When a Cuᵢ center in monoclinic Ge(SO₃)₂ (P2₁/c) (under the most favorable growth conditions for the defect) is calculated with r²SCAN with HSE06 band edges, the formation energy (EF = Eg/2) is 1.39 eV.

When a B_C center in orthorhombic Si₂(CN₂)N₂ (Aea2) (host decomposition products as atomic reservoirs) is calculated with r²SCAN with HSE06 band edges (remark: further charges may be stable), the formation energy (EF = Eg/2) is 1.88 eV.